Calculated properties

Au₂Ag₃Cu₂(110) surface in #65, film thickness 12.0 Å
functional: DFT (PBEsol)
surface energy γ: 1.30 J/m^2

MgLaSn in P4/nmm, (100) surface, 4.6 Å film
functional: hybrid DFT (HSE06)
remark: doubtful: it includes the strain energy of another functional's geometry
surface energy γ: 0.93 J/m^2

Sr₂Mn₂SnO₈(110) surface in #12, film thickness 10.4 Å
functional: DFT (PBEsol)
surface energy γ: 0.80 J/m^2

Ni5Al in P-62m, (10-10) surface, 14.9 Å film
functional: DFT (r2SCAN)
surface energy γ: 2.54 J/m^2

ScCu₃Ga₂(10-10) surface in #194, film thickness 7.2 Å
functional: DFT-LDA
remark: doubtful: it includes the strain energy of another functional's geometry
surface energy γ: 1.71 J/m^2

Zr2Al3 in Fdd2, (100) surface, 7.2 Å film
functional: hybrid DFT (HSE06)
remark: doubtful: it includes the strain energy of another functional's geometry
surface energy γ: 1.90 J/m^2

Fe4Pt2Pd2Ni in C2/m, (100) surface, 16.1 Å film
functional: hybrid DFT (HSE06)
remark: doubtful: it includes the strain energy of another functional's geometry
surface energy γ: 1.88 J/m^2

Ti₂AgAl₃(11-20) surface in #156, film thickness 7.3 Å
functional: HSE12s
remark: doubtful: it includes the strain energy of another functional's geometry
surface energy γ: 1.46 J/m^2

K₃VO₄(100) surface in #121, film thickness 8.3 Å
functional: r2SCAN+rVV10
surface energy γ: 0.54 J/m^2

Pd₂InAl(110) surface in #123, film thickness 8.6 Å
functional: DFT (PBEsol)
surface energy γ: 1.17 J/m^2

Ni₃Al(001) surface in #59, film thickness 8.6 Å
functional: DFT (r2SCAN)
surface energy γ: 2.10 J/m^2

MgGa₂SiN₄(100) surface in #121, film thickness 11.4 Å
functional: DFT-LDA
remark: doubtful: it includes the strain energy of another functional's geometry
surface energy γ: 3.54 J/m^2

TiMo₈(010) surface in #12, film thickness 8.8 Å
functional: hybrid DFT (HSE06)
remark: doubtful: it includes the strain energy of another functional's geometry
surface energy γ: 3.18 J/m^2

Hf₂Nb₂Zn(110) surface in #139, film thickness 4.7 Å
functional: DFT-LDA
remark: doubtful: it includes the strain energy of another functional's geometry
surface energy γ: 2.09 J/m^2

TlCdSbBr₆(11-20) surface in #149, film thickness 14.3 Å
functional: DFT (PBEsol)
surface energy γ: 0.13 J/m^2

Mg₃Y₄Ru₂(110) surface in #10, film thickness 3.4 Å
functional: SG4
remark: doubtful: it includes the strain energy of another functional's geometry
surface energy γ: 1.22 J/m^2

La5SnTe4 in I4/m, (100) surface, 10.2 Å film
functional: DFT-LDA
remark: doubtful: it includes the strain energy of another functional's geometry
surface energy γ: 0.81 J/m^2

HfNi₄P₂(001) surface in #136, film thickness 8.8 Å
functional: hybrid DFT (HSE06)
remark: doubtful: it includes the strain energy of another functional's geometry
surface energy γ: 2.08 J/m^2

Y₃ScC₂Se₂(11-20) surface in #156, film thickness 5.5 Å
functional: DFT (PBEsol)
surface energy γ: 1.56 J/m^2

YTi₂Rh₃(101) surface in #123, film thickness 8.8 Å
functional: MACE-MPA-0 (machine-learned potential)
surface energy γ: 1.73 J/m^2

Na3ScF6 in P21/c, (001) surface, 16.2 Å film
functional: DFT (PBEsol)
surface energy γ: 0.42 J/m^2

B₄P₃As(11-20) surface in #156, film thickness 8.1 Å
functional: DFT (PBEsol)
surface energy γ: 1.69 J/m^2

WPt3Ni in C2/c, (110) surface, 8.4 Å film
functional: SevenNet-0 (machine-learned potential)
surface energy γ: 1.94 J/m^2

Al₂GeO₅(001) surface in #63, film thickness 14.2 Å
functional: hybrid DFT (HSE06)
surface energy γ: 1.57 J/m^2

SrMgGe₃(110) surface in #63, film thickness 8.5 Å
functional: r2SCAN+rVV10
remark: doubtful: it includes the strain energy of another functional's geometry
surface energy γ: 0.93 J/m^2

Ta₂WB₂(100) surface in #127, film thickness 18.2 Å
functional: WC
remark: doubtful: it includes the strain energy of another functional's geometry
surface energy γ: 3.97 J/m^2

PdPbF₆(11-20) surface in #166, film thickness 11.0 Å
functional: r2SCAN+rVV10
surface energy γ: 0.35 J/m^2

Cs₂AuMnBr₆(100) surface in #139, film thickness 3.9 Å
functional: DFT (PBEsol)
surface energy γ: 0.12 J/m^2

Pb4SSe3 in P21/m, (100) surface, 8.6 Å film
functional: PET-OMAD-S (machine-learned potential)
surface energy γ: 0.33 J/m^2

NbW₄Mo(100) surface in #12, film thickness 7.8 Å
functional: SG4
remark: doubtful: it includes the strain energy of another functional's geometry
surface energy γ: 3.89 J/m^2

CsAuS in Cmcm, (010) surface, 8.4 Å film
functional: MS2
remark: doubtful: it includes the strain energy of another functional's geometry
surface energy γ: 0.20 J/m^2

TaFe(110) surface in #221, film thickness 10.7 Å
functional: DFT (PBEsol)
surface energy γ: 2.59 J/m^2